DFT results

According to PBEsol, Y2PdSe (R-3m) (remark: without LO-TO splitting) has a highest optical phonon frequency at Γ of 184 cm^-1.

At the PET-OMat-S (machine-learned potential) level, hexagonal ZnWN2 (P6_3/mmc) (remark: without LO-TO splitting) shows a highest optical phonon frequency at Γ of 724 cm^-1.

According to PBEsol, cubic Sr2NF (Fd-3m) (remark: without LO-TO splitting) has a highest optical phonon frequency at Γ of 453 cm^-1.

According to PBEsol, Ti4CuGa5 (P4/m) (remark: without LO-TO splitting) has a highest optical phonon frequency at Γ of 279 cm^-1.

According to MACE-MPA-0 (machine-learned potential), hexagonal Sc2Mn3Ge (P6_3/mmc) (remark: without LO-TO splitting) has a highest optical phonon frequency at Γ of 224 cm^-1.

At the SevenNet-l3i5 (machine-learned potential) level, tetragonal Ba2InO4 (I4/mmm) (remark: without LO-TO splitting) shows a highest optical phonon frequency at Γ of 530 cm^-1.

At the SevenNet-0 (machine-learned potential) level, RbKBi2O4 (C2) (remark: without LO-TO splitting) shows a highest optical phonon frequency at Γ of 527 cm^-1.

At the PBEsol level, rhombohedral KLaSSe (R3m) (remark: without LO-TO splitting) shows a highest optical phonon frequency at Γ of 216 cm^-1.

At the PBEsol level, monoclinic Ca3Co4Ga2 (C2/m) (remark: without LO-TO splitting) shows a highest optical phonon frequency at Γ of 307 cm^-1.

According to LDA, monoclinic SrCF (C2/m) (remark: without LO-TO splitting) has a highest optical phonon frequency at Γ of 1887 cm^-1.

At the MACE-MPA-0 (machine-learned potential) level, tetragonal LaFeCoB2 (I-4m2) (remark: without LO-TO splitting) shows a highest optical phonon frequency at Γ of 556 cm^-1.

According to PET-OMat-S (machine-learned potential), LaPtGa2Al (Imm2) (remark: without LO-TO splitting) has a highest optical phonon frequency at Γ of 308 cm^-1.